OH-terminated amorphous Al2O3 (7.2 OH nm⁻²), reaction O-[C4H12NSi]* + Mo(NMe2)4 → O-Mo(NMe2)3* + [C4H12NSi]NMe2 (Mo(NMe2)4 = tetrakis(dimethylamido)molybdenum) at a full inhibitor layer of bis(dimethylamino)dimethylsilane (bound by SiMe2(NMe2)2 + H* → SiC4H12N* + C2H7N; 1.8 per nm²), simulation cell cross-section 1.11 nm² by r2SCAN+rVV10 (remark: an unconfirmed saddle; its electronic state is in doubt; one patch of a glass that a learned potential made; the slab has a lower form) => q_B(reacting O, TS) from Bader charge analysis -1.55 e, q_B(reacting Si, TS) from Bader charge analysis 3.03 e, q_B(reacting Mo, TS) from Bader charge analysis 1.94 e, q_B(reacting N, TS) from Bader charge analysis -1.42 e